First-principles data

r2SCAN predicts that monoclinic AuCu6Pt3 (P2_1/m, no. 11) has an electrons per atom (filled shells, Pt 5d) of 9.2, a band centre from the Fermi level (filled shells, Pt 5d) of -3.11 eV, an electrons per atom (filled shells, Cu 3d) of 9.8, a band centre from the Fermi level (filled shells, Cu 3d) of -2.47 eV, an electrons per atom (filled shells, Au 5d) of 9.7 and a band centre from the Fermi level (filled shells, Au 5d) of -4.87 eV. r2SCAN predicts that tetragonal Rh4YGe6 (I-42m, no. 121) has an electrons per atom (filled shells, Ge 4p) of 2.6 and a band centre from the Fermi level (filled shells, Ge 4p) of -3.95 eV. r2SCAN+rVV10 predicts that Ba8AsP3I4 (R-3m) has an electrons per atom (filled shells, P 3p) of 5.0, a band centre from the valence band top (filled shells, P 3p) of -0.33 eV, an electrons per atom (filled shells, I 5p) of 5.7 and a band centre from the valence band top (filled shells, I 5p) of -3.47 eV. r2SCAN predicts that tetragonal AlNi4Ca2Si3 (P-4m2, no. 115) has an electrons per atom (filled shells, Ni 3d) of 8.9, a band centre from the Fermi level (filled shells, Ni 3d) of -2.23 eV, an electrons per atom (filled shells, Al 3p) of 2.4, a band centre from the Fermi level (filled shells, Al 3p) of -3.51 eV, an electrons per atom (filled shells, Si 3p) of 3.3 and a band centre from the Fermi level (filled shells, Si 3p) of -3.34 eV.